First-principles data

hexagonal lanthanum oxide (space group P-3m1, no. 164), point defect Zn<sub>La</sub>, lowest-energy configuration for each charge state by HSE (remark: not checked against measurements) -> lowest eigenvalue of the elastic dipole tensor in charge state -1, with the Fermi level at the VBM (positive for lattice expansion) -4.1 eV, intermediate principal value of the elastic dipole tensor (positive = expansive) for charge state -1, Fermi level at the VBM -4.1 eV, maximum eigenvalue of the elastic dipole tensor P<sub>ij</sub> for q = -1 and E<sub>F</sub> = E<sub>VBM</sub> (positive = expansive) 1.4 eV
reaction TiI4* + H* → TiI3* + HI* on Al-terminated Al3Ti(110) by RPBE//rev-vdW-DF2 (remark: this method puts whole depositions too far uphill) -> energy of reaction with all species adsorbed separately 1.06 eV
OH-terminated amorphous HfO<sub>2</sub> (6.7 OH nm⁻²), reaction O-H* + MoCl5 → O-MoCl4* + HCl at a full inhibitor layer of 3-hexyne (bound by hexyne + H* → C6H11*; 2.5 per nm²), lateral cell area 1.19 nm², under 10 Pa of gas by transition-state theory on HSE06-D3(BJ)//r²SCAN+rVV10 (remark: not checked against measurements; an unconfirmed saddle; one patch of a glass that a learned potential made; with estimated vibrations) -> log10 of the reaction probability at 400 °C -2.0
gas-phase dissociation AlMe(OMe)2⁺ → Al(OMe)2⁺ + CH3 by ωB97M-V//ωB97X-D3(BJ) (remark: not checked against measurements) -> ΔE<sub>diss</sub>(0 K) 0.95 eV